Ta_Mo in free-standing monolayer 2H-MoS2 under 2% biaxial compressive strain / HSE06 hybrid DFT (remark: not checked against measurements) / formation energy of the neutral defect, referenced to bcc Ta and bcc Mo: -0.07 eV
As adatom on a freestanding 2H-WSe2 monolayer / r2SCAN+rVV10 (remark: the same atoms are lower as another defect; not checked against measurements) / formation energy in the neutral charge state (μ_As from bulk As): 2.86 eV
C on an inner site of N in free-standing monolayer MoSi2N4 / rev-vdW-DF2 (remark: depends on the cell's size; not checked against measurements) / formation energy when neutral (from graphite and N2 gas): 2.97 eV
Te_S in free-standing monolayer Janus 2H-WSSe / r2SCAN+rVV10 (remark: not checked against measurements) / neutral-defect formation energy with μ_Te from solid Te and μ_S from α-S: 1.20 eV